the reaction HCOOH* → CHOH* + O* on Ir(111) precovered with 2.5 Me-amd per nm², 1.61 nm² cell, Me-amd: N,N'-dimethylacetamidinate by rev-vdW-DF2 (remark: this method missed its lab check on clean surfaces' barriers; any barrier to entering the layer is left out) → transition-state energy referenced to the vapor-phase reactant 0.12 eV
H elimination from adsorbed Ru(C6H6)(chd), giving Ru(cyclo[CCHCHCHCHCH])(chd)* and H*, on Ru(0001) at a CO precoverage of 7.5 nm⁻², 1.59 nm² cell, chd: 1,3-cyclohexadiene by RPBE//rev-vdW-DF2 (remark: any barrier to entering the layer is left out) → transition-state energy referenced to the vapor-phase reactant 1.97 eV